HSE06 hybrid DFT predicts that BaSn2Te3 (P-3m1) has a computed minimum direct band gap of 0.972 eV.
DFT-LDA gives Cd5ZnSSe5 (P3m1) a computed minimum direct band gap of 0.414 eV.